crystal, symmetry, system, lab value, theory, remark, ΔEf [eV per atom]
Nb4TeS3Se4, -, sheet, -, PBE, doubtful: it includes the strain energy of another functional's geometry, -0.83
CdZn3S3Se, R3m, -, -, PBEsol, -, -0.71
As2O3 (arsenious oxide), "Fdd2, No. 43", -, As2O3 (phase not stated): formation enthalpy -154.67 kcal/mol, r2SCAN+D3(BJ), -, -1.29
AuCu2, "P-3m1, No. 164", -, -, PBE, -, 0.04
Li5Mg, "P-62m, No. 189", -, -, PBEsol, -, -0.02
WMoSi4, "Imma, No. 74", -, -, PBEsol, -, -0.53
Mo2SbS2, P21/m, -, -, PBEsol, -, -0.62
CdPb, "R-3m, No. 166", -, -, MACE-MPA-0 (machine-learned potential), -, 0.05
HfSn2SSe5, Cm, "sheet, 1 layer", -, PBE+D3(BJ), -, -0.59
Cs2Pb2Cl3I2Br, "Pmmm, No. 47", -, -, LDA, -, -1.49
Ga2AlPAs2, "C2, No. 5", -, -, r2SCAN, doubtful: it includes the strain energy of another functional's geometry, -0.53
Ag2AlGaTe4, I-4, -, -, MS2, doubtful: it includes the strain energy of another functional's geometry, -0.29
Na4PdPtAs4, C2/m, -, -, r2SCAN, doubtful: it includes the strain energy of another functional's geometry, -0.53
InGaTe2, P-6m2, -, -, MACE-MPA-0+D3(BJ) (machine-learned potential), -, -0.29
B6P5N, P31m, -, -, LDA, doubtful: it includes the strain energy of another functional's geometry, -0.45
PbGeTi2O6, "I4mm, No. 107", -, -, r2SCAN, -, -2.49
MoSeTe, "Pm, No. 6", "sheet, 1 layer", -, PBE+D3(BJ), -, -0.30
Si10C8SnGe, "P1, No. 1", -, -, PET-OMat-S (machine-learned potential), -, 0.22
Ni2Cu5, "C2/m, No. 12", -, -, PBEsol, -, 0.02
CoNiF4, "Cmmm, No. 65", -, -, PBE, -, -1.68
TiIn3, "Imm2, No. 44", -, -, PBEsol, -, -0.07
In3PAsSb, "Imm2, No. 44", -, -, PBEsol, -, -0.12
rhombohedral germanium(II) selenide, "R3m, No. 160", -, "GeSe (Pnma): formation enthalpy -50.3 kJ/mol (298.15 K, fluorine combustion calorimetry)", rSCAN, doubtful: it includes the strain energy of another functional's geometry, -0.17
PtNiSi2, "Pmn21, No. 31", -, -, r2SCAN, -, -0.57